crystal & case & theory & remark & result \\
\hline
gas-phase oxidative addition Ir(MeCp) + H2S → IrH(MeCp)(SH) & - & r²SCAN-D4//ωB97X-D3(BJ) & the same calculation in ωB97M-V missed its lab check on transition metals' reaction enthalpies; strong spin-orbit coupling is left out & enthalpy of reaction at 298 K -376.7 kJ/mol \\
insertion SiCl(CH$_{3}$)$_{3}$(g) + SiHCl(g) → CH$_{3}$SiHClSiCl(CH$_{3}$)CH$_{3}$(g) & - & r²SCAN-D4//ωB97X-D3(BJ) & - & enthalpy of reaction at 298 K -202.7 kJ/mol \\
the gas-phase oxidative addition PtCl2(CO)2 + HBr → PtHBrCl2(CO)2 & - & r²SCAN-D4//ωB97X-D3(BJ) & the same calculation in ωB97M-V missed its lab check on transition metals' reaction enthalpies & enthalpy of reaction at 298 K 89.2 kJ/mol \\
reaction of MoH$_{3}$Cl with H$_{2}$ to form MoH$_{4}$ and HCl in the gas phase & - & PW6B95-D3(BJ)//ωB97X-D3(BJ) & the same calculation in ωB97M-V missed its lab check on transition metals' reaction enthalpies & enthalpy of reaction at 298 K 150.6 kJ/mol \\
gas-phase protolysis SiCl(CH3)3 + CH3C(O)OH → Si(CH3)3(OC(CH3)(O)) + HCl & - & PBE0-D3(BJ)//ωB97X-D3(BJ) & - & enthalpy of reaction at 298 K 12.8 kJ/mol \\
gas-phase protolysis MoH2(EtCp)2 + HCl → MoH2(EtCp)Cl + EtCpH & EtCpH: 1-ethylcyclopentadiene & r²SCAN-D4//ωB97X-D3(BJ) & the same calculation in ωB97M-V missed its lab check on transition metals' reaction enthalpies & enthalpy of reaction at 298 K 113.1 kJ/mol \\
gas-phase ligand exchange NbCp(CO)4 + AlH3 → NbH(CO)4 + AlH2Cp & - & PW6B95-D3(BJ)//ωB97X-D3(BJ) & not checked against measurements & enthalpy of reaction at 298 K 221.6 kJ/mol \\
TiCl$_{4}$ + CH$_{3}$C(O)OH → Ti(CH$_{3}$C(O)O)Cl$_{3}$ + HCl (protonolysis, gas phase) & - & PBE0-D3(BJ)//ωB97X-D3(BJ) & the same calculation in ωB97M-V missed its lab check on transition metals' reaction enthalpies & enthalpy of reaction at 298 K 9.5 kJ/mol \\
RhHCl$_{2}$ + SiH$_{4}$ → RhH$_{2}$Cl + SiH$_{3}$Cl (gas-phase ligand exchange) & - & PW6B95-D3(BJ)//ωB97X-D3(BJ) & not checked against measurements & enthalpy of reaction at 298 K -53.1 kJ/mol \\
Sn(CH$_{3}$)$_{4}$ + CF$_{3}$ → Sn(CH$_{2}$)(CH$_{3}$)$_{3}$ + CHF$_{3}$ (abstraction, gas phase) & - & r²SCAN-D4//ωB97X-D3(BJ) & - & enthalpy of reaction at 298 K -10.5 kJ/mol \\
the gas-phase abstraction WCl6 + GeH3 → WCl5 + GeH3Cl & - & r²SCAN-D4//ωB97X-D3(BJ) & the same calculation in ωB97M-V missed its lab check on transition metals' reaction enthalpies; strong spin-orbit coupling is left out & enthalpy of reaction at 298 K -154.3 kJ/mol \\
reaction of Rh(CH$_{2}$CHCH$_{2}$)$_{3}$ with CH$_{3}$SH to form Rh(CH$_{2}$CHCH$_{2}$)$_{2}$(CH$_{3}$S) and CH$_{3}$CHCH$_{2}$ in the gas phase & - & ωB97M-V//ωB97X-D3(BJ) & this method missed its lab check on transition metals' reaction enthalpies & enthalpy of reaction at 298 K -13.4 kJ/mol; ΔG$_{rxn}$ (100 °C, 1 bar) -22.5 kJ/mol; ΔG$_{rxn}$ (200 °C, 1 bar) -24.3 kJ/mol; ΔG$_{rxn}$ (300 °C, 1 bar) -26.0 kJ/mol; ΔG$_{rxn}$ (400 °C, 1 bar) -27.5 kJ/mol \\